Task: estimate the r²SCAN+rVV10 shifted to the HSE06 gap result for tetragonal K2Rb2OCl2 (I4/mmm).
Answer: refractive index at 589 nm (across c) 1.61 and refractive index at 589 nm (along c) 1.67